DFT results

Crystal  Case  Functional  Remark  Quadrupole coupling C_Q of ⁷¹Ga [MHz]
a-InGaZnO4 at a low density of 5.53 g/cm³  Ga atom (bonded to 4 O; 2.87 Å from the defect) at interstitial H (charge -1; as a hydroxyl; nearest metals Zn at 2.5 Å, Zn at 2.5 Å, In at 2.6 Å, Ga at 2.7 Å and Ga at 2.9 Å)  HSE06 on r²SCAN geometries  such values missed their lab check; a learned potential made the glass; metals trap two of the electrons, and in HSE06 such forms are almost never as stable as charge +1  -14.8